{"formula": "a-InGaZnO4 obtained at a quenching rate of 270 K ps⁻¹", "case": "Ga atom (neighbours O at 1.88, 1.94, 2.02 and 2.05 Å; H at 1.59 Å; nearest metal Ga at 3.02 Å; 1.59 Å from the defect) at an O vacancy holding one H (charge -1; as H on metal; the missing O was bonded to 2 In and 2 Ga; nearest metals Ga at 1.8 Å, Ga at 2.3 Å, In at 2.5 Å, Zn at 3.4 Å and In at 3.5 Å)", "xc": "DFT (r2SCAN)", "remark": "such values missed their lab check; a learned potential made the glass; the structure isn't a minimum in HSE06; it may ionize in a larger cell; metals trap two of the electrons, and in HSE06 such forms are almost never as stable as charge +1; includes a lasting rearrangement of the glass", "C_Q(⁷¹Ga) [MHz]": -23.7, "EFG asymmetry parameter η": 0.23}
{"formula": "amorphous-phase Ga2O3", "case": "Ga atom (bonded to 4 O; to 5 O without the defect; 3.24 Å from the defect) at interstitial H (charge -1; as a hydroxyl; nearest metals Ga at 2.4 Å, Ga at 2.4 Å, Ga at 2.5 Å, Ga at 2.8 Å and Ga at 3.2 Å)", "xc": "HSE06 on r²SCAN geometries", "remark": "such values missed their lab check; a learned potential made the glass; metals trap two of the electrons, and in HSE06 such forms are almost never as stable as charge +1; includes a lasting rearrangement of the glass; the sign means little, as η is near 1", "C_Q(⁷¹Ga) [MHz]": 19.9}
{"formula": "amorphous multicomponent oxide with In, Ga and Zn cations in a mole ratio of 3:1:1", "case": "Ga atom (bonded to 4 O; 3.86 Å from the defect) at an O vacancy (charge +2; the missing O was bonded to 4 In; nearest metals In at 2.4 Å, Ga at 2.4 Å, In at 2.6 Å, In at 2.7 Å and In at 2.7 Å)", "xc": "DFT (r2SCAN)", "remark": "such values missed their lab check; a learned potential made the glass; the structure isn't a minimum in HSE06", "C_Q(⁷¹Ga) [MHz]": 17.4, "EFG asymmetry parameter η": 0.88}
{"formula": "a-GaZnO (Ga:Zn = 5:1)", "case": "Ga atom (neighbours O at 1.88, 1.88, 1.90 and 2.28 Å; H at 1.61 Å; nearest metal Ga at 2.97 Å; 1.61 Å from the defect) at an O vacancy holding one H (charge +1; as H on metal; the missing O was bonded to 3 Ga; nearest metals Ga at 1.8 Å, Ga at 2.2 Å, Ga at 2.4 Å, Ga at 3.3 Å and Ga at 3.5 Å)", "xc": "LAK on r²SCAN geometries", "remark": "such values missed their lab check; a learned potential made the glass", "C_Q(⁷¹Ga) [MHz]": -12.8, "EFG asymmetry parameter η": 0.53}
{"formula": "amorphous multicomponent oxide with In, Ga and Zn cations in a mole ratio of 2:1:1", "case": "Ga atom (bonded to 4 O at 1.82 to 1.85 Å), defect-free, quenched sample 4", "xc": "HSE06 on r²SCAN geometries", "remark": "such values missed their lab check; a learned potential made the glass", "C_Q(⁷¹Ga) [MHz]": -7.8}
{"formula": "amorphous multicomponent oxide with In, Ga and Zn cations in a mole ratio of 2:1:2", "case": "Ga atom (bonded to 4 O; 2.93 Å from the defect) at interstitial H (charge -1; as a hydroxyl; nearest metals Zn at 2.5 Å, In at 2.7 Å, Ga at 2.7 Å, Ga at 2.9 Å and Ga at 3.0 Å)", "xc": "LAK on r²SCAN geometries", "remark": "such values missed their lab check; a learned potential made the glass; it may ionize in a larger cell; metals trap two of the electrons, and in HSE06 such forms are almost never as stable as charge +1; includes a lasting rearrangement of the glass", "C_Q(⁷¹Ga) [MHz]": 26.7}
{"formula": "amorphous multicomponent oxide with In, Ga and Zn cations in a mole ratio of 1:3:6", "case": "Ga atom (bonded to 4 O at 1.83 to 1.92 Å) (the higher in coupling of 2 such), defect-free, quenched sample 1", "xc": "HSE06 on r²SCAN geometries", "remark": "such values missed their lab check; a learned potential made the glass", "C_Q(⁷¹Ga) [MHz]": 21.7}
{"formula": "a-InGaO (In:Ga = 1:1)", "case": "Ga atom (bonded to 6 O; 3.75 Å from the defect) at an O vacancy holding one H (charge +1; as H on metal; the missing O was bonded to 3 In and 1 Ga; nearest metals Ga at 1.8 Å, In at 2.3 Å, In at 2.4 Å, Ga at 3.2 Å and In at 3.3 Å)", "xc": "LAK on r²SCAN geometries", "remark": "such values missed their lab check; a learned potential made the glass", "C_Q(⁷¹Ga) [MHz]": -15.5}
{"formula": "amorphous multicomponent oxide with In, Ga and Zn cations in a mole ratio of 5:1:3", "case": "Ga atom (bonded to 4 O and 1 H; to 4 O without the defect; 2.04 Å from the defect) at interstitial H (charge -1; as H on metal; nearest metals In at 1.8 Å, Ga at 2.0 Å, Ga at 2.6 Å, Zn at 2.8 Å and In at 3.4 Å)", "xc": "HSE06 on r²SCAN geometries", "remark": "such values missed their lab check; a learned potential made the glass; usually not the lowest form at this charge", "C_Q(⁷¹Ga) [MHz]": 14.5}